First-principles data

1. one Cl atom replacing one O atom in amorphous In-Ga-Zn oxide (In:Ga:Zn atomic ratio 3:2:1): DD-PBE0 (remark: a learned potential made the glass; not checked against measurements) RMS deviation of the O vacancy filling reaction energy from its site average (source ½Cl₂, q = +2 unfilled and +1 filled, electron chemical potential at the CBM) 0.53 eV
2. one Cl atom replacing one O atom in amorphous In-Ga-Zn oxide (In:Ga:Zn atomic ratio 1:1:2): DD-PBE0 (remark: a learned potential made the glass; not checked against measurements; the sites that gave a value needn't be typical) RMS deviation of the O vacancy filling reaction energy from its site average (source ½Cl₂, q = 0 unfilled and +1 filled, electron chemical potential at the CBM) 0.33 eV
3. F_O in amorphous In-Zn oxide (In:Zn = 1:3): HSE06 (remark: a learned potential made the glass; not checked against measurements; the sites that gave a value needn't be typical) RMS deviation of the O vacancy filling reaction energy from its site average (source ½F₂, q = 0 unfilled and +1 filled, electron chemical potential at the CBM) 0.31 eV
4. N_O in amorphous In-Zn oxide (In:Zn = 1:1): HISS (remark: a learned potential made the glass; not checked against measurements, and a related check on crystals missed; the sites that gave a value needn't be typical) RMS deviation of the O vacancy filling reaction energy from its site average (source ½N₂, q = 0 unfilled and -1 filled, electron chemical potential at the CBM) 0.42 eV